Calculated properties

compound & space group & system & theory & remark & result \\
\hline
trigonal SnPb5S4Se2 & P-3m1 & (10-10) surface plane, 7.3 Å film & WC & - & EA 4.05 eV \\
tetragonal MoHf4Ge3 & I4/mcm & (101) surface plane, 9.3 Å film & r2SCAN meta-GGA & - & work function 3.84 eV \\
rhombohedral CuNiF6 & R-3 & (11-20) surface plane, 7.3 Å film & vdW-DF-cx & doubtful & EA 8.70 eV \\
NbAu2 & Cmcm & - & vdW-DF & - & density of electronic states g(E) within roughly 0.4 eV on either side of the Fermi level 0.648 states/eV per atom \\
hexagonal SnZr6Mg & P-6m2 & substitutional Sc impurity at the Zr site (Sc_Zr) (site 1 of 2), 1 in 18 & r2SCAN meta-GGA & - & substitution energy E_sub 0.05 eV \\
rhombohedral Zr2HfN & R-3m & (11-20) surface plane, 8.0 Å film & r2SCAN meta-GGA & - & γ_surf 2.06 J/m^2 \\
trigonal Zr2Hf2S7Se & P3m1 & substitutional P impurity at the S site (P_S) (site 1 of 7), 1 in 28 & DD-RSH-CAM & doubtful: a hybrid seldom loses a moment, so this one has probably kept a false state from its start & computed width of the largest electronic gap close to E_F 0.942 eV; computed gap between the highest occupied and lowest unoccupied levels 0.000 eV; total spin magnetic moment of the cell 0.000 μ_B; highest spin moment of any atom 0.000 μ_B \\
L12 Pt3Ti & - & substitutional Ba impurity at the Ti site (Ba_Ti), 1 in 8 & GGA-PBEsol & doubtful & density of electronic states g(E) within roughly 0.4 eV on either side of the Fermi level 0.447 states/eV per atom \\
rhombohedral Ge2ZrTiO6 & R3m & substitutional Al impurity at the Ge site (Al_Ge) (site 2 of 2), 1 in 6 & WC & - & computed gap between the highest occupied and lowest unoccupied levels 0.489 eV \\
L12 Rh3Ta & Pm-3m & substitutional Pb impurity at the Rh site (Pb_Rh), 1 in 24 & GGA-PBEsol & - & density of electronic states g(E) within roughly 0.4 eV on either side of the Fermi level 0.564 states/eV per atom \\
In3Al2P4Sb & R3m & - & HSE06 hybrid DFT & - & computed min. direct gap 1.081 eV \\
tetragonal ZnBa2 & I4/mcm & (101) surface plane, 5.5 Å film & r2SCAN meta-GGA & - & γ_surf 0.38 J/m^2 \\
trigonal Al2In2PAs3 & P3m1 & (11-20) surface plane, 8.2 Å film & HSE06 hybrid DFT & - & ionization potential 5.68 eV \\
cubic CrNaK2F6 & Fm-3m & (110) surface plane, 5.8 Å film & HSE06 hybrid DFT & - & highest spin moment of any atom 2.534 μ_B \\
LaAuZn2In & I-4m2 & Pb substituting for In, 1 in 5 & r2SCAN meta-GGA & - & density of electronic states g(E) within roughly 0.4 eV on either side of the Fermi level 0.563 states/eV per atom \\
tetragonal TaTi & P4/nmm & (100) surface plane, 11.4 Å film & EAM (force field) & - & γ_surf 1.91 J/m^2 \\